Simulation summary

formula & symmetry & case & method & remark & result \\
\hline
NbTaAg₂O₆ & #12 & (10-1) facet & DFT (r2SCAN) & - & surface energy 0.7 J/m² \\
Hf₂LuCsO₆ & #148 & - & DFT (r2SCAN) & - & computed band gap 4.7 eV \\
pyrochlore Ru₄Pb₄O₁₃ & - & (211) facet & r2SCAN+rVV10 & - & surface energy 1.3 J/m² \\
Li₂₇O₁₃ & #225 & spin polarization neglected & DFT (r2SCAN) & - & density 2.01 g/cm³; cohesive energy 3.90 eV/atom \\
BiSbS3 & P213 & - & r2SCAN+rVV10 & - & formation energy -0.3 eV per atom \\
TaTe4 & P4/ncc & - & r2SCAN+rVV10 & - & density 7.76 g/cm³; energy above competing phases -21 meV/atom; cohesive energy 3.97 eV/atom; states at Fermi level 0.15 per eV per atom \\
ordered YTe₀.₅Se₀.₅ & #166 & - & r2SCAN+rVV10 & - & volume 26 Å³ per atom \\
half-Heusler SnIrTa & - & - & r2SCAN+rVV10 & - & volume 20 Å³ per atom \\
Be₂AsBr & #122 & - & r2SCAN+rVV10 & - & bulk modulus 53 GPa \\
Ga₆ZnCu₂Ti₃ & #139 & - & r2SCAN+rVV10 & - & shear modulus 66 GPa; Young's modulus 168 GPa \\
Al₂PtOsLa₂ & #26 & (001) facet & DFT (r2SCAN) & - & surface energy 1.2 J/m² \\
AlKGeO₄ & #4 & - & DFT (r2SCAN) & - & shear modulus 27 GPa; Young's modulus 67 GPa \\
Ir₂Al₂BaO₇ & #176 & - & hybrid DFT (HSE06) & - & net magnetic moment 0.0 μB per atom \\
Gd2NH & R-3m & - & DFT (r2SCAN) & - & largest atomic moment 7.12 μB; magnetisation 0.06 T; size of the spin polarisation at Fermi level 16 %; lead of parallel spins over the best other order -12 meV per magnetic atom \\
HfTi3PtB7 & P-3m1 & - & DFT (r2SCAN) & - & shear modulus 181 GPa; Young's modulus 434 GPa \\
InNaSe₂ & #141 & - & r2SCAN+rVV10 & - & net magnetic moment 0.0 μB per atom \\
Li3BiW4O16 & P2/c & - & r2SCAN+U & - & net magnetic moment 0.0 μB per atom \\
Cs2SiP2 & Ibam & - & hybrid DFT (HSE06) & - & computed band gap 2.0 eV \\
Bi₂PbS₄ & #166 & - & HSE06 with spin-orbit coupling & - & excess of the least direct gap over the band gap by HSE06 with spin-orbit coupling 0.04 eV; narrowing of HSE06's band gap by spin-orbit coupling 0.64 eV \\
Ba₂IF₃ & #129 & - & DFT (r2SCAN) & - & volume 25 Å³ per atom \\
Zr26Pd27Sn27 & F-43m & - & DFT (r2SCAN) & - & density 8.10 g/cm³; energy above competing phases 39 meV/atom; cohesive energy 5.15 eV/atom; states at Fermi level 0.19 per eV per atom \\
V₉N₄ & #166 & - & DFT (r2SCAN) & - & bulk modulus 268 GPa \\
ZnCu₂GeO₄ & #122 & - & hybrid DFT (HSE06) & - & net magnetic moment 0.0 μB per atom \\
Ca3MgIr4Ge12 & Pm-3n & - & DFT (r2SCAN) & - & density 8.07 g/cm³; cohesive energy 4.59 eV/atom; states at Fermi level 0.291 per eV per atom \\
YHf2ZrN4 & R-3m & - & DFT (r2SCAN) & - & volume 12 Å³ per atom \\
IrRbO₃ & #194 & - & hybrid DFT (HSE06) & - & computed least direct gap 1.36 eV \\
BiLa₃O₆ & #148 & - & HSEsol & - & formation energy -3.0 eV per atom \\
AlGa₃Ni₃ & #142 & (101) facet & DFT (r2SCAN) & on the Ni3Ga2Al2 side of (101), next to Al and Ni & energy of H2's fragments side by side in r2SCAN -0.84 eV \\
Magnéli phase Ti₈O₁₅ & - & - & DFT (r2SCAN) & the magnetic order is undecided & net magnetic moment 0.0 μB per atom \\
HgGa2SnAsP3 & Cm & - & a fit to the RPA's screening (on r2SCAN's bands) & - & inverse range of the screening 1.21 Å⁻¹ \\
Co₂Fe₃B₅O₁₅ & #15 & - & r2SCAN+U & - & volume 9 Å³ per atom \\
CsHf₁₂B₁₆Bi₇ & #156 & - & DFT (r2SCAN) & - & bulk modulus 53 GPa \\